r2SCAN+rVV10 predicts that the (10-11) face of strontium calcium phosphide SrCa2P2 (P-3m1) (outermost layer Ca, subsurface P, from the bulk band edges) has an ionization potential (IP) of 3.4 eV.
r2SCAN+U gives a neutral Ba vacancy in Ba2VSi2O8 (P4bm) (Ba-rich) a change in total magnetization of 0.0 μ_B.
r2SCAN+rVV10 predicts that the (210) face of ordered Ga0.75Al0.25Sb (P-43m) (outermost layer Al (out of GaAl), subsurface half a layer of Sb, half a layer of Ga and 2 Sb, from the bulk band edges) has an ionization potential (IP) of 4.6 eV.
DFT-r2SCAN gives the (010) face of SrZr(PO4)2 (P-1) (outermost layer Sr, subsurface O) a shift of the outer Sr atoms toward the vacuum, relative to the slab midplane of -0.31 Å.
r2SCAN+rVV10 with HSE06 band edges predicts that a Tl-on-Li antisite defect (Tl_Li) in lithium thallium sulfide LiTlS (P4/nmm) (in the growth that favours it most) has a formation energy for E_F in the middle of the band gap of 0.87 eV.
r2SCAN+rVV10 gives TlSb3F18 (P-3) an E_vac − E_CBM (monolayer) of 7.66 eV, a monolayer thickness between outermost atomic centers of 7.06 Å, a lattice strain on going from bulk to free-standing monolayer of -0.6 %, a center-to-center distance between adjacent layers in the bulk of 8.49 Å and a d_min (interlayer, atom to atom) of 2.81 Å.
DFT-r2SCAN gives RhBi2 (P21/c) a ΔE_f of -0.2 eV per atom.
r2SCAN+rVV10 gives a small electron polaron in La3CuGeSe7 (P6_3) (remark: no self-trapped carrier was found) an E_ST of 0.00 eV.
DFT-r2SCAN gives the cobalt indium oxide Co3In2O8 (C2/m) a ΔE_f of -1.5 eV per atom.
DFT-r2SCAN predicts that the (0001) face of intermetallic LaAg3Al2 (P6/mmm) (outermost layer 3 Ag, subsurface LaAl2) has a WF of 4.4 eV.
r2SCAN+rVV10 with HSE06 band edges predicts that interstitial H in Mg2SnSiAs4 (I-4) (in the growth that favours it most) (remark: further charges may be stable) has a formation energy (charge +1, Fermi level at VBM) of 0.70 eV and a formation energy (charge -1, Fermi level at VBM) of 2.89 eV.
DFT-r2SCAN predicts that the (103) face of Ba2Mn3Sb2O2 (I4/mmm) (outermost layer BaMn, subsurface Sb2O) has a WF of 2.1 eV.
r2SCAN with HSE06 band edges predicts that Y on Au's site in Y3Au3Sb4 (I-43d) (in the growth that favours it most) has a formation energy (charge +2, Fermi level at VBM) of 3.93 eV, a formation energy (charge +1, Fermi level at VBM) of 4.36 eV, a formation energy (charge 0, Fermi level at VBM) of 5.26 eV, a formation energy (charge -1, Fermi level at VBM) of 6.42 eV and a formation energy (charge -2, Fermi level at VBM) of 7.67 eV.
DFT-HSE06 predicts that substitutional Cd on the Ga site (Cd_Ga) in gallium nitride GaN (remark: further charges may be stable) has an emission linewidth at 300 K for electron capture by the 0 charge state of 0.39 eV.
r2SCAN+rVV10 with HSE06 band edges gives a vacancy on the C sublattice (V_C) in C8H6Cl2O4 (Pnma) (site 8d at 0.01 0.59 0.71, in equilibrium with the phases into which the crystal would decompose) a formation energy (charge 0, Fermi level at VBM) of -0.02 eV.
DFT-HSE06 gives C on N's site next to C on N's site in β-Si3N4 (P63/m) a binding energy E_b for C_N× + C_N× -> (C_N–C_N)× (positive means attraction) of 2.16 eV and a binding energy E_b for C_N′ + C_N′ -> (C_N–C_N)′′ (positive means attraction) of -0.52 eV.